| formula | symmetry | functional | remark | highest-frequency Γ mode without LO–TO splitting [cm^-1] |
|---|---|---|---|---|
| tetragonal Au2BrI | P-42_1m | PET-MAD-S 1.6+D3(BJ) (machine-learned potential) | without LO-TO splitting | 228 |
| trigonal NaMgTeI | P3m1 | PBEsol | without LO-TO splitting | 272 |